DFT results

Hf2Ga7 (P4/mmm)
functional: DFT (PBE)
net spin moment: 0.0 μB per atom

Mn2Ni4AlSn (P4/mmm)
functional: r2SCAN meta-GGA
net spin moment: 1.2 μB per atom

ZrTi2Fe3 (P6_3/mmc)
functional: r2SCAN meta-GGA
net spin moment: 0.7 μB per atom

CuMgMn3Ti3O12 (P1)
functional: r2SCAN meta-GGA
remark: the magnetic order is undecided
net spin moment: 0.0 μB per atom

Ca2BeN2 (Ibam)
functional: r²SCAN+rVV10
net spin moment: 0.0 μB per atom

La3SnN (Pm-3m)
functional: r2SCAN meta-GGA
net spin moment: 0.0 μB per atom

rhombohedral KNbO3 (R3m)
functional: DFT (PBEsol)
net spin moment: 0.0 μB per atom

NaCoGeO4 (P2/m)
functional: r2SCAN meta-GGA
net spin moment: 0.0 μB per atom

Pb4Cu3OsO12 (R3)
functional: r2SCAN meta-GGA
net spin moment: 0.0 μB per atom

Pt2RhSi (C2/m)
functional: r2SCAN meta-GGA
net spin moment: 0.0 μB per atom

Sm2Mg3Os (P4/mmm)
functional: r2SCAN meta-GGA
remark: 4f moments left out
net spin moment: 0.0 μB per atom

Sr2CoSbO6 (P-1)
functional: r²SCAN+rVV10
net spin moment: 0.0 μB per atom

MgNbO3 (R32)
functional: r2SCAN meta-GGA
net spin moment: 0.0 μB per atom

CaNiBi (Pnma)
functional: r2SCAN meta-GGA
net spin moment: 0.0 μB per atom

K2PtCl6-type Cs2TcCl6
functional: r²SCAN+rVV10
net spin moment: 0.0 μB per atom

ScCrO3 (Pnma)
functional: DFT (PBE)
net spin moment: 0.0 μB per atom